Cd2Tl5 in I4/mmm by r2SCAN+rVV10 → magnetic moment 0.00 Bohr magnetons per atom
orthorhombic BaLuCuS3 in Cmcm, No. 63 by r2SCAN → magnetic moment 0.00 Bohr magnetons per atom
CdZr(AsO4)2 in C2/m by r2SCAN → magnetic moment 0.00 Bohr magnetons per atom
tetragonal Zr2ReIn in P4/mmm, No. 123 by r2SCAN → magnetic moment 0.00 Bohr magnetons per atom
rhombohedral Ca2PI in R-3m, No. 166 by r2SCAN → magnetic moment 0.00 Bohr magnetons per atom
orthorhombic LaSBr in Pbca, No. 61 by r2SCAN → magnetic moment 0.00 Bohr magnetons per atom
trigonal Ba8Ti3Nb4O24 in P3m1, No. 156 by HSE06 → magnetic moment 0.00 Bohr magnetons per atom
orthorhombic Ag2CdIn2Sn in Fmm2, No. 42 by r2SCAN+rVV10 → magnetic moment 0.00 Bohr magnetons per atom
triclinic Cu3(PO4)2 in P-1, No. 2 by r2SCAN → magnetic moment 0.00 Bohr magnetons per atom
Li2MgGeTe4 in I-4 by r2SCAN+rVV10 → magnetic moment 0.00 Bohr magnetons per atom
monoclinic TiTaSe4 in P2/m, No. 10 by r2SCAN+rVV10 → magnetic moment 0.00 Bohr magnetons per atom
orthorhombic GdMn2O5 in Pbam, No. 55 by r2SCAN → magnetic moment 0.00 Bohr magnetons per atom
Pr2Pt3Ga5 in Ibam by r2SCAN (remark: 4f moments left out) → magnetic moment 0.00 Bohr magnetons per atom
monoclinic Tl2Te3 in Cc, No. 9 by r2SCAN+rVV10 → magnetic moment 0.00 Bohr magnetons per atom
tetragonal ZnMn2S4 in I41/amd, No. 141 by HSE06 (remark: the magnetic order is undecided) → magnetic moment 0.00 Bohr magnetons per atom
triclinic KSr2Si3O8(OH) in P-1, No. 2 by r2SCAN → magnetic moment 0.00 Bohr magnetons per atom